crystal, symmetry, system, method, remark, result
Cd4TeSe3, Pmm2, (001) surface, r2SCAN+rVV10, -, surface energy γ 0.5 J m-2
O20Ta3V5, No. 75, -, r2SCAN+U, -, elastic shear modulus 50 GPa; elastic modulus 112 GPa
HgSnS, P21/m, -, r2SCAN meta-GGA, "only rough, in a semimetal", median-to-maximum ratio of the plasma frequencies along the three principal axes 0.67
B6HfMg2, No. 191, -, r2SCAN meta-GGA, -, "logarithmic average phonon frequency ω_log in r2SCAN 52.3 meV; λ_L (clean limit, r2SCAN) 46 nm; intrinsic coherence length ξ_0 from r²SCAN 511 nm; superconducting gap variation over the Fermi surface (r2SCAN) 472 %; twice the first moment of the Eliashberg function α²F(ω) in r2SCAN 1603 meV²"